We ran transition-state theory on r²SCAN+rVV10 on the reaction [C5H14NSi]* + RuCpEt(CO)2 → Et* + [C5H14NSi]Ru(C5H5)(CO)2* (RuCpEt(CO)2 = dicarbonyl(cyclopentadienyl)(ethyl)ruthenium) at a full inhibitor layer of (dimethylamino)trimethylsilane (bound by SiMe3(NMe2) → SiC5H14N* + ½ H2; 1.9 per nm²) on bare Ru(0001) (1.57 nm² cell, gas at 10 Pa) (remark: not checked against measurements; from a constrained structure, not a true saddle; with estimated vibrations) and found that its log₁₀ of the Arrhenius prefactor for the surface reaction starting from the adsorbed state, in s⁻¹, at 250 °C is 11.0 and its base-10 logarithm of the unimolecular rate constant from the adsorbed state in s⁻¹ at 250 °C is -20.2. When the reaction benzaldehyde → benzaldehyde* (bound by its C and its O) on amorphous Al2O3 with 7.2 OH per nm² (1.11 nm² cell, gas at 10 Pa) is calculated with transition-state theory on r²SCAN+rVV10 (remark: this method missed its lab check on sticking probabilities; one patch of a glass that a learned potential made; the slab has a lower form; with estimated vibrations), the log₁₀ of the Arrhenius prefactor for the surface reaction starting from the adsorbed state, in s⁻¹, at 250 °C is 11.3 and the base-10 logarithm of the unimolecular rate constant from the adsorbed state in s⁻¹ at 250 °C is 1.7. When the reaction O-[C3H9Si]* + Ta(NtBu)(NMe2)3 → O-Ta(NtBu)(NMe2)2* + [C3H9Si]NMe2 (Ta(NtBu)(NMe2)3 = (tert-butylimido)tris(dimethylamido)tantalum) at a full inhibitor layer of (dimethylamino)trimethylsilane (bound by SiMe3(NMe2) + H* → SiC3H9* + C2H7N; 0.7 per nm²) on methylated amorphous SiO2 (a model of SiOCH), with 2.8 Si-CH3 and 1.4 OH per nm² (1.45 nm² cell, gas at 10 Pa) is calculated with transition-state theory on r²SCAN+rVV10 (remark: not checked against measurements; from a constrained structure, not a true saddle; one patch of a glass that a learned potential made; the slab may have a lower form; with estimated vibrations), the log₁₀ of the Arrhenius prefactor for the surface reaction starting from the adsorbed state, in s⁻¹, at 250 °C is 12.6 and the base-10 logarithm of the unimolecular rate constant from the adsorbed state in s⁻¹ at 250 °C is -3.9. We ran transition-state theory on r²SCAN+rVV10 on the reaction N-H* + SiHCl3 → N-SiCl3* + H2 on amorphous Si3N4 with 4.3 NH2 and 4.3 NH per nm² (1.16 nm² cell, gas at 10 Pa) (remark: this method missed its lab check on sticking probabilities; includes a surface proton's move; its edge-sharing tetrahedra may be unusually reactive; one patch of a glass that a learned potential made; other bonds change too; the slab has a lower form; with estimated vibrations) and found that its log₁₀ of the Arrhenius prefactor for the surface reaction starting from the adsorbed state, in s⁻¹, at 250 °C is 12.8 and its base-10 logarithm of the unimolecular rate constant from the adsorbed state in s⁻¹ at 250 °C is 4.2.